Within DFT (r2SCAN), a C-on-O substitution in ferroelectric orthorhombic hafnium oxide (4-fold Hf-coordinated O site, mean distance 2.18 Å, total magnetic moment 1 μB for q = +5 and 0 μB for q = +4) (remark: it has rearranged away from the named sites; one charge is never the lowest (negative U); an unsure charge correction; a lower structure may be missing; this method missed its lab check) is found to have a (5+/4+) transition level above the valence band of 0.83 eV and a (5+/4+) transition level below the conduction band of 4.11 eV.